Computed values

We ran DFT-HSE06 on an O vacancy near the interface of amorphous HfO2 on amorphous InGaZn4O7 (3.1 Å into the amorphous HfO2 from interface 2, at a site bonded to 3 Hf + 1 Zn) (remark: one site in one model; one charge is only metastable; a nearby site is lower; a lower state of another sort isn't counted; not converged with the cell's size; a lower structure may be missing; this method missed its lab check) and found that its (+2/+1) charge transition level above the VBM of amorphous InGaZn4O7 is 4.04 eV, its energy from the +2/+1 transition level up to the amorphous InGaZn4O7 CBM is -1.57 eV, its (+2/+1) charge transition level above the VBM of amorphous HfO2 is 3.97 eV, its energy from the +2/+1 transition level up to the amorphous HfO2 CBM is 1.59 eV, its (+2/0) charge transition level above the VBM of amorphous InGaZn4O7 is 3.82 eV and its energy from the +2/0 transition level up to the amorphous InGaZn4O7 CBM is -1.35 eV.

When oxygen vacancy with incorporated nitrogen near the interface between amorphous Al2O3 and the amorphous InGaZn4O7 beneath it (1.9 Å from interface 1 on the amorphous Al2O3 side) is calculated with TASK (remark: one site in one model; a metastable level in HSE06; includes a wider rearrangement of the stack; the same calculation in HSE06 missed its lab check), the (+4/+3) charge transition level above the VBM of amorphous InGaZn4O7 is 0.91 eV.